* titanium tantalum carbide TiTaC2 in P4/mmm: r2SCAN meta-GGA N(E_F) 0.29 per eV per atom
* La-Cu-Al compound La3Cu2Al7 in R-3m: r2SCAN meta-GGA N(E_F) 0.45 per eV per atom
* Zr-Ta-Mn-Fe compound ZrTaMnFe in F-43m: r2SCAN meta-GGA N(E_F) 0.35 per eV per atom
* terbium platinum germanide TbPtGe2 in Immm: r2SCAN meta-GGA N(E_F) 0.27 per eV per atom
* CuSiP2 in I-42d: r2SCAN meta-GGA N(E_F) 0.59 per eV per atom
* Hf2BTe in R-3m: r2SCAN meta-GGA N(E_F) 0.39 per eV per atom
* Zr-Mn-Ni-Al compound ZrMnNiAl5 in I4mm: r2SCAN meta-GGA N(E_F) 0.57 per eV per atom
* strontium manganese platinum silicide Sr2MnPt4Si3 in P-4m2: r2SCAN meta-GGA N(E_F) 0.37 per eV per atom